[GGA-PBEsol] LaYNi₂Ge₄ (Amm2, no. 38), (001) biaxial strain, ε = +1.5%: mean atomic volume = 18.3 Å^3/atom
[r²SCAN] Au₃Ni₅ (I4̄m2, no. 119), non-spin-polarized: mean atomic volume = 13.1 Å^3/atom